DFT results

Formula	Space group	System	Theory	Remark	Result
U4ReOsAl6	P-3m1	+4.5% uniaxial strain along [0001]	PBEsol	-	atomic volume 18.0 Å³ per atom
Au4Ga3Bi3	P3m1	+1% biaxial strain in the (0001) plane	r2SCAN	-	cell length a 4.498 Å; c-axis lattice parameter 13.50 Å; mass density 11.40 g/cm³; average nearest-neighbor distance ⟨d_NN⟩ 2.738 Å; shortest Bi–neighbor distance in the first coordination shell 2.857 Å; longest center-to-vertex distance in the Bi coordination polyhedron 3.036 Å
tetragonal Ba2BiVN4 (barium bismuth vanadium nitride)	P4mm	-	PBEsol	-	electronic DOS in a window of about ±0.2 eV centered on the Fermi energy 0.160 states/eV per atom
Ba2BiBr	R-3m	-1% biaxial strain in the (0001) plane	HSE06	-	cell length a 5.016 Å; c-axis lattice parameter 23.95 Å; mass density 5.380 g/cm³; average nearest-neighbor distance ⟨d_NN⟩ 3.480 Å; shortest Ba–neighbor distance in the first coordination shell 3.442 Å; longest center-to-vertex distance in the Ba coordination polyhedron 3.595 Å
In4S2Se3Te	Pm	-	rev-vdW-DF2	without LO-TO splitting	highest Γ-point phonon frequency 284 cm⁻¹
orthorhombic Na2FeH4 (sodium iron hydride)	Fmmm	120° spin spiral	PBEsol	-	cell length a 4.765 Å; unit-cell parameter b 4.765 Å; c-axis lattice parameter 11.27 Å; mass density 2.747 g/cm³; average nearest-neighbor distance ⟨d_NN⟩ 1.848 Å
trigonal CsGeO6Cl	P312	[11-20] axis strained uniaxially by +0.8%	r²SCAN+D3(BJ)	-	electron effective mass m* 0.71 m_e
arsenopyrite-type iridium pernitride	-	[010] axis strained uniaxially by +0.5%	PBEsol	-	reciprocal of the direction-averaged inverse hole effective mass 0.399 m_e; total energy per atom referenced to zero strain 0.554 meV atom⁻¹; applied uniaxial stress (σ > 0 for tension) 4.177 GPa
monoclinic Fe-Ni compound Fe3Ni	P2/m	+2% uniaxial deformation along [100], cell otherwise fixed	MS1	-	net magnetization 2.19 Bohr magnetons per atom
orthorhombic AgCNS	-	-	HSE06	-	theoretical E_g (direct) 3.594 eV
orthorhombic PtGeTe	Pca2_1	-	HSE06	-	theoretical E_gap 0.34 eV
cubic Ba-In compound BaIn3	Pm-3m	-	LDA	-	electronic DOS in a window of about ±0.2 eV centered on the Fermi energy 0.588 states/eV per atom; VRH shear modulus G 24.79 GPa; Young's modulus E in the Hill approximation 61.98 GPa; second-order elastic constant C11 68.42 GPa; second-order elastic constant C12 27.83 GPa; second-order elastic constant C44 28.33 GPa
trigonal HgSiSe	P3m1	2 GPa	WC	-	theoretical E_gap 0.00 eV
HfTi2C2	P63/mmc	-	MACE-MPA-0 (machine-learned potential)	-	atomic volume 13.6 Å³ per atom
Lu2GeSe	R-3m	on the lattice of Lu2SiSe	r2SCAN	-	second-order elastic constant C33 137.1 GPa; second-order elastic constant C44 64.35 GPa; ν_VRH 0.221; v_L (polycrystal) 4.008 km/s; polycrystalline shear wave velocity 2.398 km/s; Debye temperature from elastic constants 277.6 K
cubic Cu-Zn compound CuZn7	Fm-3m	-	BEEF-vdW	-	atomic volume 15.0 Å³ per atom
TiSn2S2Te2Se2	C2/m	-	LDA	-	electronic DOS in a window of about ±0.2 eV centered on the Fermi energy 0.335 states/eV per atom
tetragonal PuNTe	P4/nmm	-	HSE12	-	largest atomic spin magnetic moment 3.651 μB
tetragonal MgGeS2	P4/mmm	-	PET-MAD-S 1.6 (machine-learned potential)	-	lowest Γ-point phonon frequency excluding acoustic modes (imaginary reported as negative) -157.8 cm⁻¹
Sr3ZrFe2O9	P4/mmm	-	PBEsol+DMFT	-	maximum dynamically screened moment of a d shell in the paramagnetic state 3.782 μB; maximum equal-time d-shell moment 3.938 μB
Sc4Ta2O11	P-1	-	SevenNet-l3i5 (machine-learned potential)	-	K_0 167 GPa
Cu2MgCl4	Ama2	-	PET-OMat-S+D3(BJ) (machine-learned potential)	-	energy relative to the I-42m ordering 14.95 meV atom⁻¹
triclinic Rh4Pt6Ni2CuAu3	P1	-	MACE-MPA-0 (machine-learned potential)	-	E_form 0.03 eV/atom
tetragonal AgLiAl2Te4 (silver lithium aluminum telluride)	I-4	-	PBEsol	-	E_form -0.48 eV/atom